With DFT (r2SCAN), we obtain for YTh2Pd2 (R-3, #148) (remark: the magnetic order is undecided) a highest magnetic moment on any atom of 0.09 Bohr magnetons, a magnetization of 0.05 T, a spin polarization ratio at the Fermi energy (absolute value) of 4 % and a ferromagnetic stabilization energy relative to the lowest competing magnetic order of 2 meV per magnetic atom.